{"formula": "Sc2Zr2O7", "sg": "C2/m", "xc": "DFT-r2SCAN", "volume [Å³ per atom]": 15}